Computed values

Crystal  Symmetry  Theory  Elastic Debye temperature [K]
PdPtSc2  P4/mmm  HSE12s  264.1